Relaxed structures from a DFT study of these cases:
- atomic S on the ferromagnetic Co(0001) surface; 2.1 S atoms/nm²
- subsurface interstitial S under the ferromagnetic Co(0001) surface; 2.1 S atoms/nm²
- inward diffusion of S at the ferromagnetic Co(0001) surface; 2.1 S atoms/nm²
- outward diffusion of S at the ferromagnetic Co(0001) surface; 2.1 S atoms/nm²
- the transition state for diffusion of S into the ferromagnetic Co(0001) surface; 2.1 S atoms/nm²

They can include metastable forms, forms that only their symmetry keeps from distorting, and reference structures, such as a clean host or a free molecule. Many lattices were held, and may come from another functional. Learned potentials proposed many of the starting structures, and made any amorphous part.

A slab (54 Co and 1 S atoms, net moment 85.4 μB), relaxed in rev-vdW-DF2 with the first 18 atoms held:
55
Lattice="7.4199 0 0 -3.7099 6.4258 0 0 0 23.5" pbc="T T F"
Co 0 1.428 5.5
Co 2.473 1.428 5.5
Co 4.947 1.428 5.5
Co -1.237 3.57 5.5
Co 1.237 3.57 5.5
Co 3.71 3.57 5.5
Co -2.473 5.712 5.5
Co 0 5.712 5.5
Co 2.473 5.712 5.5
Co 1.237 0.714 7.497
Co 3.71 0.714 7.497
Co 6.183 0.714 7.497
Co 0 2.856 7.497
Co 2.473 2.856 7.497
Co 4.947 2.856 7.497
Co -1.237 4.998 7.497
Co 1.237 4.998 7.497
Co 3.71 4.998 7.497
Co 0 1.428 9.517
Co 2.474 1.426 9.517
Co 4.946 1.426 9.517
Co -1.236 3.571 9.517
Co 1.236 3.571 9.517
Co 3.71 3.57 9.514
Co -2.472 5.712 9.517
Co 0 5.712 9.526
Co 2.472 5.712 9.517
Co 1.235 0.715 11.496
Co 3.71 0.713 11.502
Co 6.185 0.715 11.496
Co 0 2.854 11.496
Co 2.473 2.856 11.489
Co 4.947 2.856 11.489
Co -1.236 4.998 11.502
Co 1.236 4.998 11.502
Co 3.71 4.999 11.489
Co 0 1.428 13.531
Co 2.472 1.425 13.514
Co 4.948 1.425 13.514
Co -1.233 3.57 13.514
Co 1.233 3.57 13.514
Co 3.71 3.57 13.506
Co -2.471 5.715 13.514
Co 0 5.712 13.543
Co 2.471 5.714 13.514
Co 2.477 2.858 15.443
Co 4.943 2.858 15.443
Co 3.71 4.994 15.443
Co 1.228 0.719 15.461
Co 6.192 0.719 15.461
Co 3.71 0.774 15.51
Co 0 2.845 15.461
Co -1.288 4.968 15.51
Co 1.288 4.968 15.51
S 0 5.713 17.104

A slab (54 Co and 1 S atoms, net moment 85.4 μB), relaxed in rev-vdW-DF2 with the first 18 atoms held:
55
Lattice="7.4199 0 0 -3.7099 6.4258 0 0 0 23.5" pbc="T T F"
Co 0 1.428 5.5
Co 2.473 1.428 5.5
Co 4.947 1.428 5.5
Co -1.237 3.57 5.5
Co 1.237 3.57 5.5
Co 3.71 3.57 5.5
Co -2.473 5.712 5.5
Co 0 5.712 5.5
Co 2.473 5.712 5.5
Co 1.237 0.714 7.497
Co 3.71 0.714 7.497
Co 6.183 0.714 7.497
Co 0 2.856 7.497
Co 2.473 2.856 7.497
Co 4.947 2.856 7.497
Co -1.237 4.998 7.497
Co 1.237 4.998 7.497
Co 3.71 4.998 7.497
Co -0.001 1.429 9.517
Co 2.473 1.426 9.515
Co 4.948 1.429 9.517
Co -1.237 3.568 9.517
Co 1.235 3.569 9.515
Co 3.711 3.569 9.515
Co -2.472 5.713 9.514
Co -0.002 5.713 9.514
Co 2.473 5.713 9.515
Co 1.233 0.716 11.495
Co 3.713 0.716 11.495
Co 6.184 0.713 11.498
Co 0.001 2.856 11.498
Co 2.473 2.853 11.49
Co 4.946 2.856 11.498
Co -1.237 4.994 11.495
Co 1.234 4.999 11.49
Co 3.712 4.999 11.49
Co -0.006 1.431 13.536
Co 2.473 1.429 13.509
Co 4.953 1.431 13.536
Co -1.237 3.563 13.536
Co 1.238 3.571 13.499
Co 3.709 3.571 13.499
Co -2.474 5.711 13.509
Co 0.001 5.712 13.509
Co 2.473 5.71 13.499
Co 2.473 2.858 15.439
Co 1.238 4.997 15.439
Co 3.708 4.997 15.439
Co 1.25 0.706 15.456
Co 3.696 0.706 15.456
Co 6.183 0.677 15.511
Co 0.032 2.874 15.511
Co 4.915 2.874 15.511
Co -1.237 5.014 15.456
S -1.236 2.142 17.126

A slab (54 Co and 1 S atoms, net moment 85.7 μB), relaxed in rev-vdW-DF2 with the first 18 atoms held:
55
Lattice="7.4199 0 0 -3.7099 6.4258 0 0 0 23.5" pbc="T T F"
Co 0 1.428 5.5
Co 2.473 1.428 5.5
Co 4.947 1.428 5.5
Co -1.237 3.57 5.5
Co 1.237 3.57 5.5
Co 3.71 3.57 5.5
Co -2.473 5.712 5.5
Co 0 5.712 5.5
Co 2.473 5.712 5.5
Co 1.237 0.714 7.497
Co 3.71 0.714 7.497
Co 6.183 0.714 7.497
Co 0 2.856 7.497
Co 2.473 2.856 7.497
Co 4.947 2.856 7.497
Co -1.237 4.998 7.497
Co 1.237 4.998 7.497
Co 3.71 4.998 7.497
Co 0 1.428 9.513
Co 2.477 1.425 9.514
Co 4.944 1.429 9.517
Co -1.238 3.57 9.517
Co 1.238 3.569 9.516
Co 3.714 3.569 9.514
Co -2.472 5.711 9.521
Co -0.001 5.713 9.517
Co 2.474 5.712 9.513
Co 1.236 0.719 11.494
Co 3.718 0.706 11.513
Co 6.178 0.717 11.491
Co -0.004 2.859 11.496
Co 2.48 2.852 11.488
Co 4.957 2.853 11.513
Co -1.235 4.997 11.5
Co 1.233 5 11.496
Co 3.706 4.996 11.494
Co -0.02 1.434 13.487
Co 2.479 1.42 13.511
Co 4.94 1.432 13.54
Co -1.239 3.583 13.531
Co 1.257 3.559 13.49
Co 3.72 3.569 13.511
Co -2.502 5.729 13.473
Co -0.013 5.708 13.531
Co 2.458 5.727 13.487
Co 3.735 0.727 15.516
Co 6.189 0.711 15.458
Co 1.225 0.761 15.451
Co 0.092 2.749 15.481
Co 2.514 2.833 15.459
Co 4.948 2.829 15.516
Co 1.378 4.973 15.482
Co 3.665 4.985 15.451
S -0.787 4.741 15.592
Co -2.186 5.547 16.915

A slab (54 Co and 1 S atoms, net moment 86.6 μB), relaxed in rev-vdW-DF2 with the first 18 atoms held:
55
Lattice="7.4199 0 0 -3.7099 6.4258 0 0 0 23.5" pbc="T T F"
Co 0 1.428 5.5
Co 2.473 1.428 5.5
Co 4.947 1.428 5.5
Co -1.237 3.57 5.5
Co 1.237 3.57 5.5
Co 3.71 3.57 5.5
Co -2.473 5.712 5.5
Co 0 5.712 5.5
Co 2.473 5.712 5.5
Co 1.237 0.714 7.497
Co 3.71 0.714 7.497
Co 6.183 0.714 7.497
Co 0 2.856 7.497
Co 2.473 2.856 7.497
Co 4.947 2.856 7.497
Co -1.237 4.998 7.497
Co 1.237 4.998 7.497
Co 3.71 4.998 7.497
Co 0.001 1.426 9.524
Co 2.466 1.433 9.51
Co 4.948 1.428 9.513
Co -1.233 3.576 9.509
Co 1.238 3.566 9.518
Co 3.702 3.571 9.506
Co -2.472 5.712 9.517
Co -0.004 5.707 9.507
Co 2.474 5.709 9.523
Co 1.245 0.706 11.499
Co 3.682 0.69 11.454
Co 6.19 0.703 11.495
Co 0.002 2.865 11.507
Co 2.465 2.866 11.522
Co 4.952 2.899 11.455
Co -1.229 4.997 11.523
Co 1.225 4.986 11.504
Co 3.725 4.99 11.488
S 4.789 1.537 13.203
Co 0.073 1.422 13.478
Co 2.519 5.598 13.455
Co -2.467 5.704 13.543
Co 2.476 1.427 13.566
Co -1.221 3.58 13.571
Co 1.228 3.555 13.561
Co 3.719 3.575 13.615
Co 0.007 5.704 13.585
Co 5.765 0.821 15.045
Co 1.189 0.718 15.507
Co -0.075 2.836 15.547
Co 2.418 2.884 15.531
Co -1.3 4.997 15.526
Co 1.182 4.975 15.527
Co 3.613 5.107 15.563
Co 3.532 0.697 15.685
Co 4.85 2.971 15.702
Co 6.869 0.938 16.92

A slab (54 Co and 1 S atoms, net moment 86.6 μB), relaxed in rev-vdW-DF2 with the first 18 atoms held:
55
Lattice="7.4199 0 0 -3.7099 6.4258 0 0 0 23.5" pbc="T T F"
Co 0 1.428 5.5
Co 2.473 1.428 5.5
Co 4.947 1.428 5.5
Co -1.237 3.57 5.5
Co 1.237 3.57 5.5
Co 3.71 3.57 5.5
Co -2.473 5.712 5.5
Co 0 5.712 5.5
Co 2.473 5.712 5.5
Co 1.237 0.714 7.497
Co 3.71 0.714 7.497
Co 6.183 0.714 7.497
Co 0 2.856 7.497
Co 2.473 2.856 7.497
Co 4.947 2.856 7.497
Co -1.237 4.998 7.497
Co 1.237 4.998 7.497
Co 3.71 4.998 7.497
Co -0.003 1.42 9.506
Co 2.475 1.429 9.517
Co 4.948 1.419 9.509
Co -1.236 3.571 9.513
Co 1.244 3.57 9.509
Co 3.704 3.569 9.506
Co -2.475 5.714 9.523
Co -0.002 5.713 9.525
Co 2.471 5.715 9.518
Co 1.237 0.732 11.488
Co 3.707 0.725 11.5
Co 6.189 0.703 11.523
Co 0.041 2.839 11.453
Co 4.912 2.843 11.454
Co 2.477 2.863 11.523
Co -1.243 5.008 11.496
Co 1.245 4.996 11.508
Co 3.693 4.992 11.503
S -1.22 3.383 13.2
Co 2.469 1.438 13.542
Co -2.551 5.811 13.453
Co 0.03 5.779 13.477
Co 0.007 1.437 13.617
Co 4.945 1.43 13.568
Co 1.253 3.578 13.571
Co 3.706 3.58 13.586
Co 2.456 5.714 13.559
Co -1.357 4.585 15.042
Co 3.687 0.666 15.51
Co 6.179 0.654 15.53
Co 2.441 2.799 15.526
Co 1.187 4.942 15.542
Co 3.662 4.962 15.527
Co 1.28 0.577 15.56
Co 0.051 2.718 15.707
Co 4.841 2.71 15.688
Co -0.675 5.45 16.922

A slab (54 Co and 1 S atoms, net moment 85.3 μB), relaxed in rev-vdW-DF2 with the first 18 atoms held:
55
Lattice="7.4199 0 0 -3.7099 6.4258 0 0 0 23.5" pbc="T T F"
Co 0 1.428 5.5
Co 2.473 1.428 5.5
Co 4.947 1.428 5.5
Co -1.237 3.57 5.5
Co 1.237 3.57 5.5
Co 3.71 3.57 5.5
Co -2.473 5.712 5.5
Co 0 5.712 5.5
Co 2.473 5.712 5.5
Co 1.237 0.714 7.497
Co 3.71 0.714 7.497
Co 6.183 0.714 7.497
Co 0 2.856 7.497
Co 2.473 2.856 7.497
Co 4.947 2.856 7.497
Co -1.237 4.998 7.497
Co 1.237 4.998 7.497
Co 3.71 4.998 7.497
Co -2.554 5.759 9.402
Co -0.003 1.431 9.544
Co -1.238 3.525 9.462
Co 0.038 5.735 9.462
Co 2.47 5.713 9.542
Co 2.48 1.428 9.558
Co 4.944 1.429 9.573
Co 1.257 3.558 9.559
Co 3.713 3.564 9.557
Co -1.371 5.072 11.155
Co 0.025 2.786 11.529
Co 1.312 5.01 11.526
Co 1.257 0.711 11.572
Co 3.735 0.693 11.581
Co 6.223 0.691 11.578
Co 2.514 2.832 11.6
Co 4.976 2.843 11.58
Co 3.723 4.981 11.572
S -0.362 4.499 12.775
Co 0.164 1.295 13.638
Co 5.045 1.373 13.569
Co -2.228 5.571 13.614
Co 2.672 5.637 13.638
Co 2.585 1.386 13.675
Co 3.803 3.495 13.675
Co 1.35 3.505 13.762
Co -1.211 3.207 14.078
Co 0.33 5.874 14.085
Co 1.36 0.609 15.599
Co 6.258 0.669 15.586
Co 3.862 4.943 15.599
Co 2.584 2.792 15.656
Co 0.182 2.721 15.825
Co -1.114 4.925 15.827
Co 1.444 4.904 15.829
Co 3.771 0.733 15.906
Co 4.962 2.792 15.9

A slab (54 Co and 1 S atoms, net moment 86.2 μB), relaxed in rev-vdW-DF2 with the first 18 atoms held:
55
Lattice="7.4199 0 0 -3.7099 6.4258 0 0 0 23.5" pbc="T T F"
Co 0 1.428 5.5
Co 2.473 1.428 5.5
Co 4.947 1.428 5.5
Co -1.237 3.57 5.5
Co 1.237 3.57 5.5
Co 3.71 3.57 5.5
Co -2.473 5.712 5.5
Co 0 5.712 5.5
Co 2.473 5.712 5.5
Co 1.237 0.714 7.497
Co 3.71 0.714 7.497
Co 6.183 0.714 7.497
Co 0 2.856 7.497
Co 2.473 2.856 7.497
Co 4.947 2.856 7.497
Co -1.237 4.998 7.497
Co 1.237 4.998 7.497
Co 3.71 4.998 7.497
Co 0 1.431 9.51
Co 2.476 1.428 9.519
Co 4.944 1.428 9.52
Co -1.232 3.577 9.525
Co 1.232 3.576 9.526
Co 3.71 3.57 9.507
Co -2.466 5.703 9.524
Co 0 5.707 9.492
Co 2.466 5.705 9.523
Co 1.236 0.705 11.488
Co 3.71 0.689 11.484
Co 6.186 0.703 11.486
Co 0.001 2.854 11.518
Co 2.468 2.872 11.477
Co 4.954 2.872 11.48
Co -1.212 5.003 11.529
Co 1.215 5.004 11.531
Co 3.708 5.001 11.503
Co 2.462 1.447 13.412
Co 4.959 1.448 13.415
Co 0.003 1.41 13.492
Co 3.71 3.557 13.479
Co -2.438 5.685 13.503
Co 2.44 5.687 13.51
Co -1.221 3.582 13.569
Co 1.222 3.587 13.571
Co 3.714 0.48 15.15
Co 1.297 0.666 15.415
Co 6.13 0.667 15.42
Co 2.518 2.742 15.43
Co 4.906 2.74 15.431
Co 0.004 2.746 15.543
Co 3.712 4.888 15.473
Co -1.304 4.917 15.632
Co 1.303 4.916 15.635
Co 0.009 0.017 17.127
S -0.003 4.133 17.205

A slab (54 Co and 1 S atoms, net moment 85.7 μB), relaxed in rev-vdW-DF2 with the first 18 atoms held:
55
Lattice="7.4199 0 0 -3.7099 6.4258 0 0 0 23.5" pbc="T T F"
Co 0 1.428 5.5
Co 2.473 1.428 5.5
Co 4.947 1.428 5.5
Co -1.237 3.57 5.5
Co 1.237 3.57 5.5
Co 3.71 3.57 5.5
Co -2.473 5.712 5.5
Co 0 5.712 5.5
Co 2.473 5.712 5.5
Co 1.237 0.714 7.497
Co 3.71 0.714 7.497
Co 6.183 0.714 7.497
Co 0 2.856 7.497
Co 2.473 2.856 7.497
Co 4.947 2.856 7.497
Co -1.237 4.998 7.497
Co 1.237 4.998 7.497
Co 3.71 4.998 7.497
Co 0 1.428 9.505
Co 2.479 1.422 9.518
Co 4.943 1.426 9.523
Co -1.235 3.576 9.52
Co 1.239 3.574 9.521
Co 3.713 3.572 9.509
Co -2.469 5.709 9.525
Co 0.001 5.712 9.493
Co 2.47 5.707 9.523
Co 1.233 0.715 11.493
Co 3.712 0.693 11.508
Co 6.187 0.711 11.496
Co -0.001 2.851 11.497
Co 2.479 2.852 11.475
Co 4.951 2.86 11.485
Co -1.22 5.009 11.512
Co 1.212 5.003 11.505
Co 3.707 4.996 11.501
Co -0.009 1.432 13.527
Co 2.478 1.423 13.47
Co 4.959 1.448 13.475
Co 1.256 3.529 13.469
Co -1.242 3.582 13.511
Co 3.705 3.553 13.481
Co -2.474 5.719 13.478
Co 2.457 5.72 13.489
S 0.716 5.114 14.939
Co 3.697 0.748 15.407
Co 3.798 4.909 15.435
Co 6.194 0.741 15.543
Co 1.264 0.752 15.468
Co 0.008 2.847 15.503
Co 2.518 2.825 15.509
Co 4.972 2.82 15.466
Co -1.352 5.018 15.536
Co 1.896 4.871 16.643
Co -3.637 6.305 17.233
